Computed values

RPBE + Boltzmann transport run on Cu2Cd Laves phase (space group P6_3/mmc) (remark: the same calculation in r2SCAN missed its lab check) finished: ρph along the a axis at 295 K = 6.81 μΩ·cm, c-axis phonon-limited resistivity at 295 K = 8.21 μΩ·cm, average electrical resistivity over crystal directions at 295 K, phonon scattering only = 7.22 μΩ·cm
harmonic transition-state theory on RPBE//rev-vdW-DF2 run on CH2C* dissociation to CHC* + H* on the CoAl(110) surface exposing both Al and Co finished: log10 k_fwd (s⁻¹) at 200 °C = 4.5, log10 k_fwd (s⁻¹) at 300 °C = 6.1, log10 k_fwd (s⁻¹) at 400 °C = 7.2, log10(k_rev/s⁻¹) at 300 °C, per site at unit coverages = 6.4